Crystal, Theory, Remark, Fragmentation energy at 0 K [eV]
the gas-phase dissociation Y(NMe2)2(OH)⁻ → Y(NMe2)(OH)⁻ + NMe2, ωB97M-V//ωB97X-D3(BJ), not checked against measurements, 3.05